Computed values

## ordered In0.5Ga0.5Se (space group P3m1), +3% uniaxial strain along [11-20], other dimensions held
rev-vdW-DF2 results
total energy per atom referenced to zero strain: 4.954 meV per atom
axial stress under uniaxial loading (tensile positive): 1.959 GPa

## ordered ZnSe0.5Te0.5 (space group R3m), +2% uniaxial strain along [0001]
DFT-LDA results
V/N: 24.8 Å3/atom